Computed values

We ran DFT (r2SCAN) on ZrRuFePb in F-43m and found that its mass per unit volume is 11.45 g/cm3, its average nearest-neighbor distance is 2.778 Å, its cell parameter a is 6.416 Å and its ⟨d⟩ from the Pb site to its 8 NNs is 2.778 Å.